Calculated properties

NbV₃Cr₄Al₄ (P3̄m1, #164), element: Al, hole: whole by r2SCAN, with a whole hole → absorption cross-section at the first Al K-edge peak with a full core hole 0.240 Mb